DFT results

| crystal | symmetry | case | theory | min. optical phonon freq. at Γ (imag. as negative) [cm-1] |
|---|---|---|---|---|
| Mg2YCo2 | I4/mmm, no. 139 | - | GGA-PBEsol | 112.5 |
| In2Al2N3As | Pm, no. 6 | biaxially strained by -2% in the (001) plane | GGA-PBEsol | 54.27 |
| B7As2Sb5 | R3m, no. 160 | - | GGA-PBEsol | 54.27 |
| ordered MoS0.5Se0.5Te | R3m, no. 160 | biaxially strained by +2.4% in the (0001) plane | rVV10 | 26.21 |